Simulation summary

Compound; System; Functional; Remark; Result
clean Ir(111); band of the symmetric N-C stretch of CH3 bonded to N (4 modes per cell) at the reacting site after the step Ti(NMe2)4 → Ti(NMe2)3* + NMe2*, 1.0 nm² supercell; GGA-PBEsol; the product may have lower forms; mean length of the stretching bonds 1.457 Å
α-cristobalite SiO2(101) with 4.9 single silanols per nm²; band of the Si-O stretch of OH bonded to Ru and Si (one mode per cell) at the reacting site after the step O-Ru(C5H5)* + H2O → O-Ru(OH)* + CpH (earlier: RuCp2 binds at O-H and loses Cp as CpH), 1.6 nm² cell; r2SCAN+rVV10; the product may have lower forms; "mean length of the stretching bonds 1.668 Å; Cartesian force constant between the bond's two atoms (along the bond) 20.8 eV/Å²"
a-Si3N4 with NH2 and NH surface densities of 4.3 and 4.3 nm⁻²; band of the symmetric N-H stretch of NH2 bonded to Si (2 modes per cell) at the reacting site before the step N-H* + HfCl4 → N-HfCl3* + HCl, 1.2 nm² supercell; GGA-PBEsol; one small patch, and a learned potential made the glass; mean length of the stretching bonds 1.024 Å
amorphous InGaZnO4 surface model (OH coverage = 6.9 nm⁻²); band of the O-H stretch of hydrogen-bonded OH bonded to Ga (one mode per cell) at the reacting site before the step O-HfCl3* + H2O → O-HfCl2(OH)* + HCl (earlier: HfCl4 binds at O-H and loses Cl as HCl), 1.2 nm² supercell; rev-vdW-DF2; "one small patch, and a learned potential made the glass; other bonds also changed, which the equation doesn't show"; mean length of the stretching bonds 0.982 Å
hydroxylated m-HfO2(-111) with 2.3 terminal and 2.3 bridging OH groups per nm²; band of the O-H stretch of hydrogen-bonded OH bonded to two Hf (2 modes per cell) at the reacting site before the step O-H* + MoF6 → O-MoF5* + HF, 1.3 nm² supercell; r2SCAN+rVV10; other bonds also changed, which the equation doesn't show; "mean length of the stretching bonds 0.997 Å; Cartesian force constant between the bond's two atoms (along the bond) 34.0 eV/Å²; hydrogen-bond length from H to O 1.73 Å"
bare (0001) surface of α-Al2O3; band of the symmetric C-H stretch of CH3 bonded to Si (2 modes per cell) at the reacting site after the step SiMe2(NMe2)2 → SiMe2(NMe2)* + NMe2*, 1.4 nm² supercell; r2SCAN+rVV10; "other bonds also changed, which the equation doesn't show; the product may have lower forms"; "mean length of the stretching bonds 1.095 Å; Cartesian force constant between the bond's two atoms (along the bond) 29.9 eV/Å²"
Ge(100)-p(2×2) (clean, buckled dimers); band of the symmetric C-H stretch of CH3 bonded to Si (3 modes per cell) at the reacting site after the step SiMe3(NMe2) → SiMe3* + NMe2*, 1.3 nm² supercell; r2SCAN+rVV10; the product may have lower forms; "mean length of the stretching bonds 1.095 Å; Cartesian force constant between the bond's two atoms (along the bond) 29.8 eV/Å²"
clean GaN(10-10) slab; "band of the Ga-N stretch of N bonded to three Ga and Hf (mixed with the symmetric Hf-N stretch of N bonded to three Ga and Hf; the higher in wavenumber of 2 such; one mode per cell) at the reacting site after the step HfCl4 → HfCl3* + Cl*, 1.0 nm² supercell"; GGA-PBEsol; the product may have lower forms; mean length of the stretching bonds 1.981 Å